Simulation summary

| Crystal | Symmetry | System | Functional | Remark | Result |
|---|---|---|---|---|---|
| β-trisilicon tetranitride | P6_3/m | boron-hydrogen pair (B_Si–H_i), charge -1, spin 1/2, about C1 symmetry, nucleus: N with 1 B at 1.62 Å and 2 Si at 1.73 Å, 2.35 Å from the atom with the most spin | r²SCAN on HSE06 geometries | this charge is never the stable one; in a test radical the isotropic part was over 25% off the all-electron value | isotropic ¹⁴N hyperfine coupling a 8.74 MHz; axial ¹⁴N hyperfine coupling b (A∥ = a + 2b) 4.56 MHz |
| wurtzite gallium mononitride | - | germanium-vacancy pair (Ge_Ga–V_Ga), charge -1, spin 1/2, about Cs symmetry, nucleus: N with 3 Ga at 1.92 Å, with the most spin | HSE06 hybrid DFT | - | isotropic ¹⁴N hyperfine coupling a 37.6 MHz; axial ¹⁴N hyperfine coupling b (A∥ = a + 2b) 38.7 MHz; quadrupole coupling eQVzz/h of ¹⁴N 4.12 MHz; field-gradient asymmetry η 0.01; net spin on the atom (in its Voronoi cell) 0.846 electrons; net s spin on the atom (in its PAW sphere) 0.024 electrons |